Computed values

SiN2 (space group Pa-3), (001) surface, 6.7 Å film; HSEsol; EA 2.07 eV
KBiO₂ (space group C2/c, #15); HSE06 hybrid DFT; calculated largest eigenvalue gap in the neighborhood of the Fermi level 2.721 eV; calculated HOMO-LUMO gap 2.721 eV
HfZrPt2AlBi (space group I-4); r²SCANh; calculated E_gap 1.42 eV
Pb3Zn2S2Te3 (space group Cm), (010) surface, 6.1 Å film; r²SCAN+rVV10; EA 4.60 eV
Pb7S4Se3 (space group P1), I substituting for Se (site 2 of 3), 1 in 6; HSE06 hybrid DFT (remark: doubtful: it includes the strain energy of another functional's geometry); ΔE_sub 1.30 eV
Li₂MgRuO₄ (space group P2/m, #10), neutral V_Ru, supercell of 32 atoms; r2SCAN meta-GGA; net magnetic moment of the simulation cell (spin only) 8 μ_B; largest local spin magnetic moment μ_spin 1.762 μ_B
Ti₁₁Sb₅ (space group C2, #5), neutral Ti_Sb (site 2 of 2), 32-atom host supercell, Sb-rich regime; HSE06 hybrid DFT (remark: doubtful: it includes the strain energy of another functional's geometry); ΔEf 2.83 eV
Co2Pd3 (space group R-3m), (10-11) surface, 6.9 Å film; r2SCAN meta-GGA; average distance from each atom to its closest neighbor 2.464 Å; slab thickness between the outermost nuclei 6.569 Å; min. internuclear distance 2.287 Å
Y₄BiTe₃ (space group I4/mmm, #139), neutral V_Y (next to 1 Bi and 5 Te), supercell of 40 atoms; DFT (PBEsol); N(E) within ~0.4 eV of EF 0.466 states/eV per atom
PtGaAl₄ (space group Fddd, #70), neutral Al_Ga, 24-atom simulation cell, with respect to the elemental phases; DFT (PBEsol); ΔEf 0.65 eV
CsRbO (space group R3m), (11-20) surface, 4.1 Å film; r2SCAN meta-GGA; EA 0.92 eV
ErCu₂Si₂ (100) surface (space group I4/mmm, #139), 5.9 Å thick film; HSE06 hybrid DFT (remark: doubtful); work function Φ 4.19 eV
Mn2Rh6B (space group Fm-3m), neutral B interstitial, 36-atom cell, from the pure elements; HSE06 hybrid DFT (remark: doubtful: it includes the strain energy of another functional's geometry); ΔEf -0.60 eV
In5As4Sb (space group Imm2), (100) surface, 4.4 Å film; PET-OMAD-S (machine-learned potential); surface energy 0.43 J m-2
rock-salt AlN; HISS; calculated largest eigenvalue gap in the neighborhood of the Fermi level 7.019 eV; calculated HOMO-LUMO gap 7.019 eV; vs measured: AlN (2H, P63mc): band gap 6.2 eV (direct)
W2Mo2S5Te3 (space group P3m1), Ta substituting for W (next to 6 S), 1 in 6; r²SCAN+rVV10; cell parameter a 3.318 Å; c lattice constant 25.94 Å; ⟨d⟩ from the doped site to its 6 NNs 2.470 Å; relative change in mean atomic volume 0.298 %
WCo2Pt (space group I-4m2); HSE06 hybrid DFT; calculated E_gap 0.00 eV
Ru₂CoNi₂Al₅ (space group P4mm, #99); r2SCAN meta-GGA; cell parameter a 2.948 Å; c lattice constant 14.19 Å; mass per unit volume 6.912 g/cm3; average distance from each atom to its closest neighbor 2.513 Å; min. internuclear distance 2.470 Å
RbAlS₂ (110) surface (space group Ama2, #40), 13.1 Å thick film; r2SCAN meta-GGA; ionisation energy 5.50 eV
ScHfRhCo (110) surface (space group F4̄3m, #216), 4.5 Å thick film; r²SCAN+SOC; N(E) within ~0.2 eV of EF 0.828 states/eV per atom; largest local spin magnetic moment μ_spin 1.256 μ_B; maximum absolute local orbital moment 0.068 μ_B
Ta₈Cr (space group I4/mmm, #139), neutral V_Ta (14-fold site), 27-atom host supercell, Ta-rich regime; HSE06 hybrid DFT (remark: doubtful: it includes the strain energy of another functional's geometry); ΔEf 3.94 eV
CaZnGe (112̄0) surface (space group P6̄m2, #187), 4.2 Å thick film; r2SCAN meta-GGA (remark: doubtful: it includes the strain energy of another functional's geometry); surface energy 1.06 J m-2
HfTi₂CrC₄ (010) surface (space group C2/m, #12), 7.7 Å thick film; HSE06 hybrid DFT (remark: doubtful: it includes the strain energy of another functional's geometry); surface energy 3.33 J m-2
Hf₅TaFe₄ (space group P4/mmm, #123); MACE-MPA-0 (machine-learned potential); volume per atom 16.4 Å³/atom
RuAl₂ (001) surface (space group I4/mmm, #139), 16.8 Å thick film; DFT-LDA; work function Φ 3.18 eV
In₅As₃S₃ (space group Pm, #6), neutral V_As (site 2 of 2), 33-atom simulation cell, with respect to the elemental phases; PET-OMat-S+D3(BJ) (machine-learned potential); ΔEf 1.90 eV
HgTlCl, (100)-oriented film, about 9 Å thick, orientation given in the ordered crystal's axes, with iodine in place of the outermost chlorine; r2SCAN meta-GGA; EA 3.80 eV
YPdAs₂ (space group P4/nmm, #129); DFT (PBEsol); lowest optical phonon frequency at Γ (imaginary shown as negative) 73.54 cm^-1
CdAt₂ (space group P3̄m1, #164); HSE06+D3; calculated direct gap Eg,dir 2.386 eV
orthorhombic CaTiO₃ (001) surface, 5.3 Å thick film; DFT-LDA; ionisation energy 6.28 eV
Ge₅S₂Se₂Te (010) surface (space group Cm, #8), 5.9 Å thick film; HISS+SOC (remark: doubtful: it includes the strain energy of another functional's geometry); surface energy 0.27 J m-2
Ba₂WO₅ (space group Pnma, #62), Mg_W, 1 in every 4 substituted; DD-r²SCANH; calculated HOMO-LUMO gap 1.450 eV; net magnetic moment of the simulation cell (spin only) 4 μ_B; largest local spin magnetic moment μ_spin 0.976 μ_B